{"formula": "Cl4CsKPd", "sg": "Pmmm", "case": "ε_biax = +1.5% in the (001) plane", "xc": "r²SCAN", "lowest optical phonon at the zone centre (negative if imaginary) [cm⁻¹]": 57.13, "mean electronic relative permittivity": 2.553, "long-wavelength refractive index (mean over directions)": 1.598}
{"formula": "MoNb2W", "sg": "P4mm", "xc": "GGA-PBEsol", "phonon-limited resistivity at 300 K [μΩ cm]": 4.5}
{"formula": "HfMoTaW", "sg": "F-43m", "xc": "TM", "formation energy [eV/atom]": -0.01}
{"formula": "BaPt3", "sg": "R-3m", "xc": "GGA-PBEsol", "bulk modulus [GPa]": 87}
{"formula": "AgBiCu2", "sg": "Pmmn", "case": "fixed InCu2Bi cell", "xc": "r²SCAN", "remark": "without LO-TO splitting", "highest zone-center phonon frequency [cm-1]": 202}
{"formula": "GaIn3Se2Te2", "sg": "R3m", "case": "+0.75% [1-100]/[11-20] shear strain", "xc": "optB86b-vdW", "remark": "doubtful: the gap is so narrow that the bands may be crossed or inverted", "computed band gap [eV]": 0.14}
{"formula": "Au2CuNiSn2", "sg": "Immm", "case": "8 GPa", "xc": "r²SCAN", "longest distance from Au to its first shell of neighbours [Å]": 2.820, "change in volume [%]": -5.762}
{"formula": "O4TiW", "sg": "Imm2", "xc": "r²SCAN", "lowest optical phonon at the zone centre (negative if imaginary) [cm⁻¹]": 115.2}
{"formula": "InSbSe2", "sg": "R-3m", "xc": "GGA-PBEsol", "shear modulus (Hill average) [GPa]": 22.31, "Young's modulus (Hill average) [GPa]": 57.75, "elastic constant C11 [GPa]": 81.43, "elastic constant C12 [GPa]": 27.92, "elastic constant C13 [GPa]": 38.91, "elastic constant C33 [GPa]": 52.48}
{"formula": "YZn4Ag", "sg": "F-43m", "case": "on the lattice of YPd4Ag", "xc": "DFT-LDA", "density of states within about 0.2 eV of the Fermi level [states/eV per atom]": 0.540}
{"formula": "Cs3H2F", "sg": "Immm", "xc": "r²SCAN+D3(BJ)", "volume [Å³/atom]": 29.5}
{"formula": "Nb2Rh", "sg": "I4/mcm", "xc": "PET-OMat-S (machine-learned potential)", "remark": "without LO-TO splitting", "highest zone-center phonon frequency [cm-1]": 294}